Computed values

formula  space group  case  functional  result  observed
CoGe  Pm-3m  -  PBEsol  density ρ 9.119 g/cc; mean distance to the closest neighbouring atom 2.497 Å; cell parameter a 2.883 Å; average of the 8 shortest interatomic distances from the Ge site 2.497 Å  CoGe (Ni3Sn4 type, C2/m): density = 8.24 g/cm³ (pycnometric)
CsCl-type LiAg  Pm-3m  -  PBEsol  density ρ 6.390 g/cc; mean distance to the closest neighbouring atom 2.686 Å; cell parameter a 3.101 Å; average of the 8 shortest interatomic distances from the Li site 2.686 Å  density = 5.99 g/cm³ (CsCl type), a = 3.17 Å (β, CsCl type, 298 K)
Ru4Al3Si  Im-3m, No. 229  -  PBEsol  density ρ 8.278 g/cc; mean distance to the closest neighbouring atom 2.557 Å; cell parameter a 5.905 Å; avg. distance from Al to its 8 NNs 2.557 Å; avg. distance from Si to its 8 NNs 2.557 Å  -
A15 Nb3Sn  Pm-3n, No. 223  +1.5% equibiaxial strain in (001)  r2SCAN  density ρ 8.722 g/cc; mean distance to the closest neighbouring atom 2.695 Å; shortest Sn–X distance (X in the first shell) 2.957 Å; maximum first-shell bond length around tin 2.992 Å; relative change in the (001) interplanar spacing -1.604 %  unstrained Nb3Sn (Cr3Si type, Pm-3n): density = 8.92 g/cm³ (from X-ray cell, X-ray density)
Hf3ScB8  P6/mmm  -  PBEsol  density ρ 9.475 g/cc; mean distance to the closest neighbouring atom 2.035 Å; cell parameter a 6.255 Å; lattice parameter c 3.450 Å; avg. distance from Hf to its 12 NNs 2.497 Å; avg. distance from Sc to its 12 NNs 2.496 Å  -
alpha-NiS  -  -  PBEsol  density ρ 5.914 g/cc; mean distance to the closest neighbouring atom 2.340 Å; cell parameter a 3.405 Å; lattice parameter c 5.077 Å; average of the 6 shortest interatomic distances from the S site 2.340 Å  density = 5.5 g/cm³ (NiAs type), a = 9.616 Å (hexagonal)
L12-ordered Au3Ag  -  -  PBEsol  density ρ 17.18 g/cc; mean distance to the closest neighbouring atom 2.880 Å; cell parameter a 4.073 Å; average of the 12 shortest interatomic distances from the Ag site 2.880 Å  -
Cs2PbCl6  Fm-3m, No. 225  +2.4% equibiaxial strain in (001)  PBEsol  density ρ 3.934 g/cc; mean distance to the closest neighbouring atom 2.794 Å; shortest Cs–X distance (X in the first shell) 3.687 Å; maximum first-shell bond length around cesium 3.772 Å; relative change in the (001) interplanar spacing -2.391 %  -
Co3RuAl4  Im-3m, No. 229  -  PBEsol  density ρ 6.785 g/cc; mean distance to the closest neighbouring atom 2.484 Å; cell parameter a 5.737 Å; avg. distance from Ru to its 8 NNs 2.484 Å; avg. distance from Co to its 8 NNs 2.484 Å  -
Ga3AlP4  I-42m, No. 121  -  PBEsol  density ρ 3.700 g/cc; mean distance to the closest neighbouring atom 2.357 Å; cell parameter a 5.447 Å; lattice parameter c 10.89 Å; average of the 4 shortest interatomic distances from the P site 2.359 Å  -
Hf2NbCN2  P-3m1  -  PBEsol  density ρ 11.93 g/cc; mean distance to the closest neighbouring atom 2.243 Å; cell parameter a 3.187 Å; lattice parameter c 7.757 Å; average of the 6 shortest interatomic distances from the Nb site 2.229 Å  -
Pb2Si  Fm-3m, No. 225  -  PBEsol  density ρ 8.616 g/cc; mean distance to the closest neighbouring atom 3.025 Å; cell parameter a 6.987 Å; average of the 4 shortest interatomic distances from the Pb site 3.025 Å  -